Computed values

At the PBEsol level, K2Li4LaAcAs4 (No. 12) (biaxially strained by +1% in the (001) plane) (remark: doubtful) shows a low-frequency dielectric constant of 21.